DFT results

Task: estimate the hybrid DFT (HSE06) result for a P_C center (site 1 of 6) in TiHf₄NbC₆ (space group P3m1) (1 of 24 replaced) (remark: doubtful: it includes the strain energy of another functional's geometry).
Answer: substitution energy E_sub 0.81 eV